Simulation summary

| formula | case | functional | remark | common logarithm of the fraction of sites occupied by the intact molecule at equilibrium at 250 °C, disregarding reactions |
|---|---|---|---|---|
| non-crystalline SiO₂ with 4.1 surface OH groups per square nanometer | tetrakis(dimethylamido)hafnium adsorbed on a full inhibitor layer of butyltrihydroxysilane (bound by Si(nBu)(OH)3 + H* → SiC4H11O2* + H2O; 2.8 per nm²), 1.45 nm² cell, gas at 10 Pa | transition-state theory on ωB97M-V//r2SCAN+rVV10 | not checked against measurements; one patch of a glass that a learned potential made; the slab has a lower form; with estimated vibrations | -4.1 |
| amorphous Si₃N₄ surface with 4.3 NH₂ nm⁻² and 4.3 NH nm⁻² | HfCl4 adsorbed on a full inhibitor layer of butylamine (bound by BuNH2 → C4H11N*; 1.7 per nm²), less one molecule per cell,, 1.16 nm² cell, gas at 10 Pa | transition-state theory on optB88-vdW//r2SCAN+rVV10 | not checked against measurements; one patch of a glass that a learned potential made; the slab has a lower form; with estimated vibrations | 0.0 |
| clean W(110) surface | pentakis(dimethylamido)tantalum adsorbed on a full inhibitor layer of acetic acid (bound by AcOH → C2H3O2* + ½ H2; 7.4 per nm²), 1.48 nm² cell, gas at 10 Pa | transition-state theory on r2SCAN+rVV10 | not checked against measurements; with estimated vibrations | -10.5 |
| clean Ru(0001) surface | MoOF4 adsorbed, 1.01 nm² cell, gas at 10 Pa | transition-state theory on optB88-vdW//r2SCAN+rVV10 | not checked against measurements; the adsorbed molecule has a nearly broken bond | 0.0 |